First-principles data

rev-vdW-DF2 run on CH₃C(O)₂CHC(CH₂)O(a) → CH₃C(O)₂CHC(CH)O(a) + H(a) on the Ir(100) facet (remark: this method missed its lab check) finished: activation energy from the adsorbed reactant = 0.65 eV
optB88-vdW//rev-vdW-DF2 run on reaction Rh(cod)(Cp)* → Rh(Cp)* + cod* on Rh(100), cod: 1,5-cyclooctadiene (remark: the same calculation in rev-vdW-DF2 missed its lab check; a much lower path may exist; DFT didn't follow the whole path) finished: activation energy from the adsorbed reactant = 2.08 eV, energy of the activated complex relative to the reactant in the gas phase = 0.12 eV